Simulation summary

r2SCAN gives Y3BiO7 in Cmcm, No. 63 an rms displacement of O along the a axis at 298 K of 0.090 Å, an rms displacement of O along the b axis at 298 K of 0.083 Å and a √⟨u_c²⟩ of O at 298 K of 0.080 Å.
r2SCAN gives La3PdO6 in R-3, No. 148 a √⟨u_c²⟩ of La at 298 K of 0.075 Å, an rms vibrational amplitude of lanthanum in a direction perpendicular to c at 298 K of 0.068 Å, a √⟨u_c²⟩ of Pd at 298 K of 0.069 Å, an rms vibrational amplitude of palladium in a direction perpendicular to c at 298 K of 0.061 Å, a √⟨u_c²⟩ of O at 298 K of 0.092 Å and an rms vibrational amplitude of oxygen in a direction perpendicular to c at 298 K of 0.083 Å.
r2SCAN gives La6Al2GeS14 in P3, No. 143 a √⟨u_c²⟩ of S at 298 K of 0.100 Å and an rms vibrational amplitude of sulfur in a direction perpendicular to c at 298 K of 0.094 Å.
r2SCAN predicts that Pb(OH)I in Pnma, No. 62 has an rms displacement of H along the a axis at 298 K of 0.220 Å, an rms displacement of H along the b axis at 298 K of 0.237 Å, a √⟨u_c²⟩ of H at 298 K of 0.198 Å, an rms displacement of I along the a axis at 298 K of 0.149 Å, an rms displacement of I along the b axis at 298 K of 0.141 Å and a √⟨u_c²⟩ of I at 298 K of 0.148 Å.
r2SCAN+rVV10 predicts that CsYZnSe3 in Cmcm, No. 63 has an rms displacement of Cs along the a axis at 298 K of 0.133 Å, an rms displacement of Cs along the b axis at 298 K of 0.128 Å, a √⟨u_c²⟩ of Cs at 298 K of 0.179 Å, an rms displacement of Y along the a axis at 298 K of 0.088 Å, an rms displacement of Y along the b axis at 298 K of 0.120 Å and a √⟨u_c²⟩ of Y at 298 K of 0.091 Å.
r2SCAN gives AgSiBO4 in I-4, No. 82 a √⟨u_c²⟩ of Ag at 298 K of 0.111 Å, an rms vibrational amplitude of silver in a direction perpendicular to c at 298 K of 0.091 Å, a √⟨u_c²⟩ of Si at 298 K of 0.064 Å, an rms vibrational amplitude of silicon in a direction perpendicular to c at 298 K of 0.061 Å, a √⟨u_c²⟩ of B at 298 K of 0.073 Å and an rms vibrational amplitude of boron in a direction perpendicular to c at 298 K of 0.071 Å.
r2SCAN predicts that SrIn2O4 in Pnma, No. 62 has an rms displacement of Sr along the a axis at 298 K of 0.074 Å, an rms displacement of Sr along the b axis at 298 K of 0.069 Å, a √⟨u_c²⟩ of Sr at 298 K of 0.077 Å, an rms displacement of In along the a axis at 298 K of 0.066 Å, an rms displacement of In along the b axis at 298 K of 0.061 Å and a √⟨u_c²⟩ of In at 298 K of 0.062 Å.
r2SCAN+U gives MnCO3 in P2/c an rms displacement of Mn along the a axis at 298 K of 0.090 Å, an rms displacement of Mn along the b axis at 298 K of 0.089 Å, a √⟨u_c²⟩ of Mn at 298 K of 0.088 Å, an rms displacement of C along the a axis at 298 K of 0.085 Å, an rms displacement of C along the b axis at 298 K of 0.081 Å and a √⟨u_c²⟩ of C at 298 K of 0.085 Å.
r2SCAN+rVV10 predicts that SrCaP2 in P-62m has a √⟨u_c²⟩ of Sr at 298 K of 0.088 Å, an rms vibrational amplitude of strontium in a direction perpendicular to c at 298 K of 0.090 Å, a √⟨u_c²⟩ of Ca at 298 K of 0.093 Å, an rms vibrational amplitude of calcium in a direction perpendicular to c at 298 K of 0.091 Å, a √⟨u_c²⟩ of P at 298 K of 0.086 Å and an rms vibrational amplitude of phosphorus in a direction perpendicular to c at 298 K of 0.095 Å.
r2SCAN+rVV10 gives Ba2GeSe4 in P21/m, No. 11 an rms displacement of Se along the a axis at 298 K of 0.132 Å, an rms displacement of Se along the b axis at 298 K of 0.143 Å and a √⟨u_c²⟩ of Se at 298 K of 0.120 Å.
r2SCAN gives YScCF2 in P3m1, No. 156 a √⟨u_c²⟩ of F at 298 K of 0.090 Å and an rms vibrational amplitude of fluorine in a direction perpendicular to c at 298 K of 0.092 Å.
r2SCAN predicts that ZrNbO4F in P2221, No. 17 has an rms displacement of O along the a axis at 298 K of 0.110 Å, an rms displacement of O along the b axis at 298 K of 0.085 Å, a √⟨u_c²⟩ of O at 298 K of 0.099 Å, an rms displacement of F along the a axis at 298 K of 0.065 Å, an rms displacement of F along the b axis at 298 K of 0.129 Å and a √⟨u_c²⟩ of F at 298 K of 0.141 Å.
r2SCAN gives HgZn3O4 in Pmn21 an rms displacement of O along the a axis at 298 K of 0.095 Å, an rms displacement of O along the b axis at 298 K of 0.097 Å and a √⟨u_c²⟩ of O at 298 K of 0.096 Å.
r2SCAN predicts that Ti4TaN4 in I4/m, No. 87 has a √⟨u_c²⟩ of Ti at 298 K of 0.055 Å, an rms vibrational amplitude of titanium in a direction perpendicular to c at 298 K of 0.056 Å, a √⟨u_c²⟩ of Ta at 298 K of 0.057 Å, an rms vibrational amplitude of tantalum in a direction perpendicular to c at 298 K of 0.048 Å, a √⟨u_c²⟩ of N at 298 K of 0.059 Å and an rms vibrational amplitude of nitrogen in a direction perpendicular to c at 298 K of 0.057 Å.
r2SCAN predicts that KH2PO2 in C2/c, No. 15 has an rms displacement of P along the a axis at 298 K of 0.158 Å, an rms displacement of P along the b axis at 298 K of 0.158 Å, a √⟨u_c²⟩ of P at 298 K of 0.150 Å, an rms displacement of O along the a axis at 298 K of 0.150 Å, an rms displacement of O along the b axis at 298 K of 0.193 Å and a √⟨u_c²⟩ of O at 298 K of 0.165 Å.
r2SCAN+U predicts that Zn2Mn2Nb2O9 in P-3c1, No. 165 has a √⟨u_c²⟩ of O at 298 K of 0.097 Å and an rms vibrational amplitude of oxygen in a direction perpendicular to c at 298 K of 0.082 Å.